{"compound": "gas-phase reaction Si(NEtMe)4 → Si(NEtMe)3 + NEtMe", "method": "ωB97M(2)//PBE0-D3(BJ)", "remark": "not checked against measurements", "bond dissociation enthalpy at 298 K [kJ/mol]": 420.4}
{"compound": "gas-phase reaction Mg(NiPr2)2 → Mg(NiPr2) + NiPr2", "method": "CCSD(T)//PBE0-D3(BJ)", "remark": "not checked against measurements", "bond dissociation enthalpy at 298 K [kJ/mol]": 312.2}
{"compound": "the gas-phase reaction Ta(NEt)Cl3 → Ta(NEt)Cl2 + Cl", "method": "ωB97M(2)//PBE0-D3(BJ)", "bond dissociation enthalpy at 298 K [kJ/mol]": 475.1}
{"compound": "gas-phase reaction BMe2(NC4H8) → BMe2 + NC4H8", "system": "NC4H8: pyrrolidino", "method": "PBE0-D3(BJ)", "remark": "not checked against measurements", "bond dissociation enthalpy at 298 K [kJ/mol]": 497.3, "reaction entropy at 298 K and 1 bar [J/(mol K)]": 196}